First-principles data

Ni2Ge (P63/mmc), substitutional Al impurity at the Ni site (14-fold site), 4.17% Al doping / SCAN / density of electronic states g(E) within roughly 0.4 eV on either side of the Fermi level 0.518 states/eV per atom